silicon (Si), $\mathrm{Zn_{Si}}$ defect, q = -2; HSE; d(Zn–Si) for the 4 closest Si atoms 2.34 angstrom; spring constant along the Zn–Si axis for each of the 4 nearest Si atoms 6.4 eV/Å²